First-principles data

[r²SCAN+rVV10 shifted to the HSE06 gap] AuNaKP (P21/m): direct absorption at 589 nm = 24 per μm, efficiency of an ideal solar cell 0.5 μm thick by direct absorption = 23.3 %
[r²SCAN+rVV10 shifted to the HSE06 gap] K4As2Se5 (P21/c): direct absorption at 589 nm = 4.7 per μm
[r²SCAN+U shifted to the HSE06 gap] LiFe3O4 (P-1): direct absorption at 589 nm = 9.6 per μm
[r²SCAN shifted to the HSE06 gap] PuThNa2N4 (P2/m): direct absorption at 589 nm = 20 per μm